First-principles data

tr6-calcium disilicide, relaxed from R-3m polymorph 2 by PBE (remark: doubtful: it includes the strain energy of another functional's geometry) => ΔE relative to R-3m (form 1) -1.02 meV per atom
3R graphite (carbon), relaxed from C2/m by LCBOP (force field) => ΔE relative to R-3m (form 1) 0.000 meV per atom